DFT results

Ni2GeSi (space group Pmn21, #31), single Ge ↔ Si site swap, charge: 0 by r²SCAN → energy to exchange two nearby atoms 0.06 eV
Ca3Al2Ge2 (space group Immm), Al and Ge on each other's sites, charge: 0 by r²SCAN → energy to exchange two nearby atoms 0.71 eV
Ir2Si (space group Pnma, #62), single Ir ↔ Si site swap, charge: 0 by r²SCAN → energy to exchange two nearby atoms 2.53 eV
carlfriesite (CaTe3O8), single Ca ↔ Te site swap, charge: 0 by r²SCAN → energy to exchange two nearby atoms 1.49 eV
YPtP (space group P-6m2, #187), single Pt ↔ Y site swap, charge: 0 by r²SCAN → energy to exchange two nearby atoms 6.50 eV
BaLa2MnS5 (space group I4/mcm), Ba and La on each other's sites, charge: 0 by r²SCAN → energy to exchange two nearby atoms 1.25 eV
Ti5Te4 (space group I4/m, #87), single Te ↔ Ti site swap, charge: 0 by r²SCAN → energy to exchange two nearby atoms 4.30 eV
AlSiP3 (space group Pnma, #62), single Al ↔ Si site swap, charge: 0 by r²SCAN → energy to exchange two nearby atoms 0.99 eV